Calculated properties

| formula | symmetry | case | method | remark | formation energy per atom [eV/atom] | experimental value |
|---|---|---|---|---|---|---|
| Pt$_{3}$Cu$_{2}$ | P4/m, tetragonal | - | BEEF-vdW | doubtful: it includes the strain energy of another functional's geometry | -0.08 | - |
| HfSbTe4 | C2/m | sheet, 1 layer | MACE-MPA-0 (machine-learned potential) | doubtful: it includes the strain energy of another functional's geometry | -0.46 | - |
| Ta$_{2}$Fe$_{3}$Co | P6$_{3}$/mmc, hexagonal | - | DFT-PBEsol | - | -0.27 | - |
| nickel monoboride | Pnma, orthorhombic | - | DFT-PBEsol | - | -0.30 | NiB (orthorhombic, Cmcm): formation enthalpy -46.4 kJ/mol (298 K) |
| SrPb$_{2}$B$_{3}$P$_{3}$O$_{15}$ | C2, monoclinic | - | DFT-r2SCAN | - | -2.54 | - |
| MoW$_{3}$Sb$_{6}$ | Cm, monoclinic | - | SOGGA | - | 0.13 | - |
| NbWO5 | P4/nmm | - | DFT-HSE06 | doubtful: it includes the strain energy of another functional's geometry | -2.31 | - |
| AuCuSeS$_{3}$ | P2$_{1}$/m, monoclinic | - | DFT-HSE06 | - | -0.08 | - |
| HfZr$_{5}$In$_{6}$ | Immm, orthorhombic | - | DFT-PBEsol | - | -0.37 | - |
| NiI$_{3}$ | R$\bar{3}$, rhombohedral | 2D slab, layer number N = 1 | r²SCAN+rVV10 | - | -0.40 | - |
| Sb$_{4}$Te$_{3}$ | R$\bar{3}$m, rhombohedral | - | DFT-HSE06 | doubtful: it includes the strain energy of another functional's geometry | -0.08 | - |
| Li$_{12}$TaBi$_{3}$O$_{16}$ | R3m, rhombohedral | - | DFT (LDA) | doubtful: it includes the strain energy of another functional's geometry | -2.03 | - |
| MgHgZn$_{2}$Se$_{4}$ | I$\bar{4}$2m, tetragonal | - | DFT-r2SCAN | - | -0.83 | - |
| NbW2S3Se3 | Cm | - | rVV10 | - | -0.78 | - |
| Zr$_{4}$WGe$_{3}$ | I4/mcm, tetragonal | - | r²SCAN+rVV10 | - | -0.75 | - |
| Zr$_{5}$Ga$_{3}$ | I4/mcm, tetragonal | - | DFT-HSE06 | doubtful: it includes the strain energy of another functional's geometry | -0.57 | - |